Formula & Symmetry & Theory & Result \\
\hline
luzonite Ga0.75Al0.25As & P-43m & r2SCAN & mass density 4.88 g/cm³; decomposition energy ΔE_d (compound minus competing phases) 3 meV atom⁻¹; cohesive energy 3.44 eV per atom \\
CdGaON & Pca2_1 & HSE06 & calculated energy band gap 1.68 eV \\